- hexagonal MoAl₅ in P6₃22: r2SCAN mean Bader charge (Mo) -1.98 e, mean Bader charge (Al) 0.40 e
- tetragonal Fe₄Ir in I4/m: r2SCAN mean Bader charge (Fe) 0.26 e, mean Bader charge (Ir) -1.05 e
- monoclinic La₃Au₂Sn₂ in C2/m: r2SCAN mean Bader charge (La) 1.49 e, mean Bader charge (Au) -1.09 e, mean Bader charge (Sn) -1.15 e
- monoclinic V₄Cr₂Ge₃C₃ in C2/c: r2SCAN mean Bader charge (V) 1.30 e, mean Bader charge (Cr) 1.01 e, mean Bader charge (Ge) -0.71 e, mean Bader charge (C) -1.70 e
- monoclinic C₂H₄AgN₅O₅ in Cc: r2SCAN+rVV10 mean Bader charge (Ag) 0.71 e, mean Bader charge (C) 1.98 e, mean Bader charge (O) -0.84 e, mean Bader charge (N) -0.49 e, mean Bader charge (H) 0.49 e
- tetragonal ordered SrPd₂Ge₁.₅Si₀.₅ in P4̄m2: r2SCAN mean Bader charge (Sr) 1.41 e, mean Bader charge (Pd) -0.74 e, mean Bader charge (Ge) -0.02 e, mean Bader charge (Si) 0.20 e
- orthorhombic Ti₆Pd₅Sb in Cmmm: r2SCAN mean Bader charge (Ti) 1.21 e, mean Bader charge (Pd) -1.28 e, mean Bader charge (Sb) -0.86 e
- monoclinic AuAlS₂ in P2/c: r2SCAN mean Bader charge (Au) 0.20 e, mean Bader charge (Al) 2.36 e, mean Bader charge (S) -1.28 e
- monoclinic RhPtGe₄ in C2/c: r2SCAN mean Bader charge (Rh) -0.60 e, mean Bader charge (Pt) -0.87 e, mean Bader charge (Ge) 0.37 e
- tetragonal Sc₂VGaN in P4/mmm: r2SCAN mean Bader charge (Sc) 1.53 e, mean Bader charge (V) 0.79 e, mean Bader charge (Ga) -1.86 e, mean Bader charge (N) -1.98 e
- monoclinic Sr₂Pd₃O₈ in C2/m: r2SCAN mean Bader charge (Sr) 1.65 e, mean Bader charge (Pd) 1.48 e, mean Bader charge (O) -0.97 e
- Mn3Ni12Ge in P4/mmm: r2SCAN mean Bader charge (Mn) 0.68 e, mean Bader charge (Ni) -0.19 e, mean Bader charge (Ge) 0.18 e